Computed values

SrCdBiF in P4/nmm, -2% uniaxial strain along [110] by HSE → mean transverse strain ε_trans 0.780 %
barium zinc oxide (BaZnO₂) in P3₁21, No. 152, -3% [1-100] uniaxial strain by HSE → mean transverse strain ε_trans 1.042 %
Ca₂YS₃ in P-3m1, No. 164, -1.5% [0001] uniaxial strain by r²SCAN → mean transverse strain ε_trans 0.415 %
ZrGeSb in P4/nmm, No. 129, +2% [001] uniaxial strain by r²SCAN → mean transverse strain ε_trans -0.420 %
rhombohedral perovskite lanthanum gallium oxide, -3% [0001] uniaxial strain by r²SCAN → mean transverse strain ε_trans 0.733 %
vanadium(II) selenide (VSe) in P6₃/mmc, No. 194, -2% [0001] uniaxial strain by r²SCAN (remark: not the ground state) → mean transverse strain ε_trans 0.514 %
BeZnTe₂ in P-4m2, No. 115, -0.75% [001] uniaxial strain by r²SCAN → mean transverse strain ε_trans 0.267 %
GdGa3O6 in R3, +2.4% uniaxial strain along [0001] by GGA-PBEsol → mean transverse strain ε_trans -0.498 %
CoNi3Ga4Ge4 in I-42m, -3.6% uniaxial strain along [110] by r²SCAN → mean transverse strain ε_trans 0.983 %
Si₂CGe in Pmm2, No. 25, -2.25% [010] uniaxial strain by GGA-PBEsol (remark: doubtful: the k-mesh, or the interpolation on it, may be too coarse) → mean transverse strain ε_trans 0.896 %
infinite-layer CaCuO₂, +0.75% [110] uniaxial strain by r²SCAN → mean transverse strain ε_trans -0.154 %
silver selenogallate (AgGaSe₂) in P-4m2, No. 115, +1.6% [110] uniaxial strain by r²SCAN → mean transverse strain ε_trans -0.654 %
SrPb₃S₄ in R-3m, No. 166, +1% [1-100] uniaxial strain by r²SCAN → mean transverse strain ε_trans -0.299 %
MgZn₅O₆ in P-3m1, No. 164, +1% [0001] uniaxial strain by r²SCAN → mean transverse strain ε_trans -0.263 %
Rb₂WOCl₅ in I4mm, No. 107, +0.75% [001] uniaxial strain by r²SCAN → mean transverse strain ε_trans -0.220 %
PdFeOTe in P4/nmm, -1.5% uniaxial strain along [110] by GGA-PBEsol → mean transverse strain ε_trans 0.441 %
Hf₂ZrSe₂Te₄ in P3m1, No. 156, +0.8% [11-20] uniaxial strain by r2SCAN+D3(BJ) → mean transverse strain ε_trans -0.167 %
SnSTe in P63mc, +1% uniaxial strain along [1-100] by r2SCAN+D3(BJ) → mean transverse strain ε_trans -0.362 %
AlPbO3 in P-31m, +0.5% uniaxial strain along [11-20] by HSE → mean transverse strain ε_trans -0.145 %
Mg₂ZnO₃ in I4/mmm, No. 139, +2.4% [110] uniaxial strain by r²SCAN → mean transverse strain ε_trans -0.636 %
Ba₃Lu₄O₉ in R3, No. 146, +1.5% [1-100] uniaxial strain by r²SCAN → mean transverse strain ε_trans -0.404 %
V3Ni2 in I4/mmm, +2% uniaxial strain along [001] by r²SCAN → mean transverse strain ε_trans -0.544 %
lithium hexachlorohafnate (Li₂HfCl₆) in R-3, No. 148, -2% [11-20] uniaxial strain by HSE06+D3 → mean transverse strain ε_trans 0.358 %
LN-type zinc tin trioxide, +2.25% [0001] uniaxial strain by r²SCAN → mean transverse strain ε_trans -0.578 %